First-principles data

amorphous In-Ga-Zn-O (In:Ga:Zn = 2:1:2), In atom (bonded to 5 O; to 6 O without the defect; 3.45 Å from the defect) at interstitial H (charge -1; as a hydroxyl; nearest metals Zn at 2.5 Å, In at 2.8 Å, In at 3.0 Å, In at 3.1 Å and Zn at 3.2 Å) by LAK on r2SCAN geometries (remark: such values missed their lab check, which had only other elements; a learned potential made the glass; metals trap two of the electrons, and in HSE06 such forms are almost never as stable as charge +1) => ¹¹⁵In quadrupolar coupling constant C_Q 161 MHz
amorphous In-Ga-Zn oxide (In:Ga:Zn = 5:1:6), In atom (bonded to 6 O; 3.99 Å from the defect) at an O vacancy (charge 0; the missing O was bonded to 3 In and 1 Zn; nearest metals Zn at 1.6 Å, In at 2.1 Å, In at 2.3 Å, In at 2.8 Å and In at 2.9 Å) by HSE06 on r2SCAN geometries (remark: such values missed their lab check, which had only other elements; a learned potential made the glass) => ¹¹⁵In quadrupolar coupling constant C_Q 182 MHz
amorphous In-Zn-O with In:Zn = 2:1, In atom (bonded to 5 O at 2.05 to 2.31 Å), defect-free quenched configuration #8 by r2SCAN with semicore states (remark: such values missed their lab check, which had only other elements; a learned potential made the glass) => ¹¹⁵In quadrupolar coupling constant C_Q 252 MHz
amorphous In-Ga-O with In:Ga = 1:1, In atom (bonded to 6 O; 2.97 Å from the defect) at interstitial H (charge -1; as H on metal; nearest metals Ga at 1.8 Å, In at 1.9 Å, In at 3.0 Å, In at 3.6 Å and In at 3.7 Å) by HSE06 on r2SCAN geometries (remark: such values missed their lab check, which had only other elements; a learned potential made the glass; usually not the lowest form at this charge; includes a lasting rearrangement of the glass) => ¹¹⁵In quadrupolar coupling constant C_Q 259 MHz
amorphous In-Ga-Zn oxide (In:Ga:Zn = 3:1:1), In atom (bonded to 5 O; to 6 O without the defect; 2.63 Å from the defect) at an O vacancy holding one H (charge -1; as H on metal; the missing O was bonded to 4 In; nearest metals In at 2.1 Å, In at 2.1 Å, In at 2.5 Å, In at 2.6 Å and In at 2.8 Å) by HSE06 on r2SCAN geometries (remark: such values missed their lab check, which had only other elements; a learned potential made the glass; it may ionize in a larger cell; metals trap two of the electrons, and in HSE06 such forms are almost never as stable as charge +1) => ¹¹⁵In quadrupolar coupling constant C_Q 238 MHz
amorphous In-Zn-O with In:Zn = 5:1, In atom (bonded to 4 O; to 5 O without the defect; 3.58 Å from the defect) at interstitial H (charge -1; as H on metal; nearest metals In at 1.9 Å, In at 2.0 Å, Zn at 2.7 Å, In at 2.9 Å and In at 3.5 Å) by LAK on r2SCAN geometries (remark: such values missed their lab check, which had only other elements; a learned potential made the glass; usually not the lowest form at this charge; includes a lasting rearrangement of the glass) => ¹¹⁵In quadrupolar coupling constant C_Q 174 MHz
amorphous In-Ga-Zn-O (In:Ga:Zn = 1:1:2), In atom (bonded to 5 O; 3.91 Å from the defect) at interstitial H (charge -1; as H on metal; nearest metals Zn at 1.8 Å, Zn at 1.8 Å, Zn at 2.5 Å, Zn at 2.7 Å and In at 3.0 Å) by LAK on r2SCAN geometries (remark: such values missed their lab check, which had only other elements; a learned potential made the glass; usually not the lowest form at this charge) => ¹¹⁵In quadrupolar coupling constant C_Q 252 MHz
amorphous In-Ga-Zn-O (In:Ga:Zn = 10:1:1), In atom (neighbours O at 2.11, 2.16, 2.18 and 2.22 Å; H at 1.76 Å; nearest metal In at 3.09 Å; 1.76 Å from the defect) at an O vacancy with one H 2.3 Å away (charge -1; as H on metal; the missing O was bonded to 3 In; the metals nearest to the vacant site are In at 1.5 Å, In at 1.9 Å, In at 2.3 Å, In at 3.1 Å and In at 3.5 Å) by HSE06 on r2SCAN geometries (remark: such values missed their lab check, which had only other elements; a learned potential made the glass; it may ionize in a larger cell; metals trap two of the electrons, and in HSE06 such forms are almost never as stable as charge +1) => ¹¹⁵In quadrupolar coupling constant C_Q -343 MHz, asymmetry η<sub>Q</sub> of the quadrupole coupling tensor 0.74
amorphous In-Ga-Zn oxide (In:Ga:Zn = 2:1:3), In atom (bonded to 5 O and 1 H; to 6 O without the defect; 1.99 Å from the defect) at an O vacancy holding two H (charge +2; as one H on metal and a hydroxyl; the missing O was bonded to 2 In and 2 Zn; nearest metals In at 2.1 Å, In at 2.2 Å, Zn at 2.6 Å, Zn at 3.1 Å and Zn at 3.2 Å) by DFT-r2SCAN (remark: such values missed their lab check, which had only other elements; a learned potential made the glass) => ¹¹⁵In quadrupolar coupling constant C_Q -165 MHz, asymmetry η<sub>Q</sub> of the quadrupole coupling tensor 0.60
amorphous In-Ga-O with In:Ga = 3:1, In atom (bonded to 6 O at 2.13 to 2.35 Å), defect-free quenched configuration #8 by r2SCAN with semicore states (remark: such values missed their lab check, which had only other elements; a learned potential made the glass) => ¹¹⁵In quadrupolar coupling constant C_Q 152 MHz
amorphous In-Ga-Zn oxide (In:Ga:Zn = 4:1:1), In atom (bonded to 5 O and 1 H; to 5 O without the defect; 1.99 Å from the defect) at an O vacancy with one H 3.5 Å away (charge -1; as H on metal; the missing O was bonded to 2 In and 1 Ga; the metals nearest to the vacant site are In at 1.7 Å, In at 1.8 Å, In at 2.1 Å, In at 3.0 Å and In at 3.6 Å) by HSE06 on r2SCAN geometries (remark: such values missed their lab check, which had only other elements; a learned potential made the glass; it may ionize in a larger cell; metals trap two of the electrons, and in HSE06 such forms are almost never as stable as charge +1) => ¹¹⁵In quadrupolar coupling constant C_Q -148 MHz
amorphous In-Ga-Zn-O (In:Ga:Zn = 3:1:2), In atom (bonded to 6 O; 3.96 Å from the defect) at interstitial H (charge -1; as H on metal; nearest metals Zn at 1.7 Å, In at 1.9 Å, In at 2.2 Å, In at 2.8 Å and In at 3.2 Å) by DFT-r2SCAN (remark: such values missed their lab check, which had only other elements; a learned potential made the glass; usually not the lowest form at this charge; the sign means little, as η is near 1) => ¹¹⁵In quadrupolar coupling constant C_Q 131 MHz, asymmetry η<sub>Q</sub> of the quadrupole coupling tensor 0.92
amorphous In-Ga-Zn-O (In:Ga:Zn = 1:2:1), In atom (bonded to 5 O at 2.06 to 2.30 Å), defect-free quenched configuration #7 by r2SCAN with semicore states (remark: such values missed their lab check, which had only other elements; a learned potential made the glass) => ¹¹⁵In quadrupolar coupling constant C_Q 249 MHz
amorphous In-Zn-O with In:Zn = 1:5, In atom (bonded to 5 O at 2.08 to 2.18 Å), defect-free quenched configuration #6 by r2SCAN with semicore states (remark: such values missed their lab check, which had only other elements; a learned potential made the glass) => ¹¹⁵In quadrupolar coupling constant C_Q 140 MHz
amorphous In-Ga-Zn oxide (In:Ga:Zn = 1:4:1), In atom (bonded to 6 O; to 5 O without the defect; 3.77 Å from the defect) at interstitial H (charge -1; as H on metal; nearest metals Ga at 1.8 Å, In at 1.9 Å, Ga at 2.8 Å, Ga at 3.0 Å and Zn at 3.2 Å) by DFT-r2SCAN (remark: such values missed their lab check, which had only other elements; a learned potential made the glass; usually not the lowest form at this charge) => ¹¹⁵In quadrupolar coupling constant C_Q 426 MHz, asymmetry η<sub>Q</sub> of the quadrupole coupling tensor 0.39
In<sub>2</sub>O<sub>3</sub> with an amorphous structure, In atom (bonded to 6 O; 3.94 Å from the defect) at interstitial H (charge -1; as a hydroxyl; nearest metals In at 2.5 Å, In at 2.6 Å, In at 2.7 Å, In at 2.9 Å and In at 3.0 Å) by LAK on r2SCAN geometries (remark: such values missed their lab check, which had only other elements; a learned potential made the glass; it may ionize in a larger cell; metals trap two of the electrons, and in HSE06 such forms are almost never as stable as charge +1; the sign means little, as η is near 1) => ¹¹⁵In quadrupolar coupling constant C_Q -140 MHz
a-InGaZnO<sub>4</sub> obtained at a quenching rate of 3 K ps⁻¹, In atom (bonded to 5 O; 3.66 Å from the defect) at interstitial H (charge +1; as a hydroxyl; nearest metals Ga at 2.5 Å, In at 2.7 Å, Ga at 2.9 Å, In at 3.1 Å and Zn at 3.1 Å) by DFT-r2SCAN (remark: such values missed their lab check, which had only other elements; a learned potential made the glass) => ¹¹⁵In quadrupolar coupling constant C_Q 380 MHz, asymmetry η<sub>Q</sub> of the quadrupole coupling tensor 0.26
amorphous In-Ga-O with In:Ga = 1:2, In atom (bonded to 5 O; 3.49 Å from the defect) at interstitial H (charge -1; as H on metal; nearest metals Ga at 1.7 Å, In at 2.1 Å, Ga at 2.5 Å, Ga at 3.1 Å and Ga at 3.4 Å) by HSE06 on r2SCAN geometries (remark: such values missed their lab check, which had only other elements; a learned potential made the glass; usually not the lowest form at this charge) => ¹¹⁵In quadrupolar coupling constant C_Q -303 MHz
amorphous In-Zn-O with In:Zn = 1:3, In atom (bonded to 6 O; 2.60 Å from the defect) at interstitial H (charge +1; as a hydroxyl; nearest metals Zn at 2.4 Å, Zn at 2.4 Å, Zn at 2.6 Å, In at 2.6 Å and In at 2.9 Å) by HSE06 on r2SCAN geometries (remark: such values missed their lab check, which had only other elements; a learned potential made the glass) => ¹¹⁵In quadrupolar coupling constant C_Q -174 MHz
amorphous In-Ga-Zn oxide (In:Ga:Zn = 2:3:1), In atom (bonded to 4 O; to 5 O without the defect; 2.39 Å from the defect) at an O vacancy with one H 2.9 Å away (charge -1; as H on metal; the missing O was bonded to 2 In and 2 Ga; the metals nearest to the vacant site are Zn at 0.9 Å, In at 2.2 Å, In at 2.4 Å, Ga at 2.6 Å and Zn at 3.4 Å) by LAK on r2SCAN geometries (remark: such values missed their lab check, which had only other elements; a learned potential made the glass; metals trap two of the electrons, and in HSE06 such forms are almost never as stable as charge +1) => ¹¹⁵In quadrupolar coupling constant C_Q -124 MHz
amorphous In-Ga-Zn oxide (In:Ga:Zn = 2:1:1), In atom (bonded to 6 O at 2.10 to 2.23 Å), defect-free, quenched sample 8 by LAK on r2SCAN geometries (remark: such values missed their lab check, which had only other elements; a learned potential made the glass) => ¹¹⁵In quadrupolar coupling constant C_Q -90 MHz
amorphous In-Ga-Zn-O (In:Ga:Zn = 1:3:6), In atom (bonded to 5 O; to 6 O without the defect; 3.73 Å from the defect) at an O vacancy (charge 0; the missing O was bonded to 1 Ga and 3 Zn; nearest metals Zn at 1.4 Å, Ga at 1.6 Å, Zn at 2.4 Å, Zn at 2.6 Å and Zn at 3.3 Å) by HSE06 on r2SCAN geometries (remark: such values missed their lab check, which had only other elements; a learned potential made the glass; includes a lasting rearrangement of the glass; the sign means little, as η is near 1) => ¹¹⁵In quadrupolar coupling constant C_Q -213 MHz
amorphous In-Ga-O with In:Ga = 2:1, In atom (bonded to 6 O; to 5 O without the defect; 2.75 Å from the defect) at interstitial H (charge -1; as a hydroxyl; nearest metals In at 2.5 Å, In at 2.7 Å, In at 2.7 Å, In at 2.7 Å and In at 2.8 Å) by DFT-r2SCAN (remark: such values missed their lab check, which had only other elements; a learned potential made the glass; metals trap two of the electrons, and in HSE06 such forms are almost never as stable as charge +1; includes a lasting rearrangement of the glass) => ¹¹⁵In quadrupolar coupling constant C_Q -82 MHz, asymmetry η<sub>Q</sub> of the quadrupole coupling tensor 0.65
amorphous In-Ga-Zn-O (In:Ga:Zn = 1:3:2), In atom (bonded to 6 O at 2.17 to 2.32 Å), defect-free quenched configuration #6 by r2SCAN with semicore states (remark: such values missed their lab check, which had only other elements; a learned potential made the glass) => ¹¹⁵In quadrupolar coupling constant C_Q -99 MHz
amorphous In-Zn-O with In:Zn = 1:2, In atom (bonded to 5 O at 2.08 to 2.28 Å), defect-free quenched configuration #6 by r2SCAN with semicore states (remark: such values missed their lab check, which had only other elements; a learned potential made the glass) => ¹¹⁵In quadrupolar coupling constant C_Q 323 MHz
amorphous In-Zn-O with In:Zn = 1:1, In atom (bonded to 5 O at 2.04 to 2.22 Å), defect-free quenched configuration #6 by LAK on r2SCAN geometries (remark: such values missed their lab check, which had only other elements; a learned potential made the glass) => ¹¹⁵In quadrupolar coupling constant C_Q -269 MHz
amorphous In-Ga-Zn-O (In:Ga:Zn = 1:1:4), In atom (with a share of the trapped electrons; neighbours O at 2.12, 2.19 and 2.23 Å; nearest metal Zn at 2.57 Å; 3.89 Å from the defect) at an O vacancy holding one H (charge -1; as H on metal; the missing O was bonded to 1 In and 3 Zn; nearest metals Zn at 1.7 Å, Zn at 1.9 Å, Zn at 2.0 Å, In at 2.4 Å and Zn at 3.6 Å) by LAK on r2SCAN geometries (remark: such values missed their lab check, which had only other elements; a learned potential made the glass; it may ionize in a larger cell; metals trap two of the electrons, and in HSE06 such forms are almost never as stable as charge +1; includes a lasting rearrangement of the glass; the sign means little, as η is near 1) => ¹¹⁵In quadrupolar coupling constant C_Q -240 MHz, asymmetry η<sub>Q</sub> of the quadrupole coupling tensor 0.93
amorphous In-Ga-Zn-O (In:Ga:Zn = 3:2:1), In atom (bonded to 5 O at 2.10 to 2.39 Å), defect-free quenched configuration #8 by r2SCAN with semicore states (remark: such values missed their lab check, which had only other elements; a learned potential made the glass) => ¹¹⁵In quadrupolar coupling constant C_Q 170 MHz
amorphous In-Ga-Zn-O (In:Ga:Zn = 2:2:1), In atom (bonded to 5 O; 2.80 Å from the defect) at interstitial H (charge -1; as a hydroxyl; nearest metals In at 2.6 Å, Ga at 2.7 Å, In at 2.8 Å, Ga at 2.8 Å and In at 2.8 Å) by DFT-r2SCAN (remark: such values missed their lab check, which had only other elements; a learned potential made the glass; metals trap two of the electrons, and in HSE06 such forms are almost never as stable as charge +1; includes a lasting rearrangement of the glass) => ¹¹⁵In quadrupolar coupling constant C_Q 176 MHz, asymmetry η<sub>Q</sub> of the quadrupole coupling tensor 0.84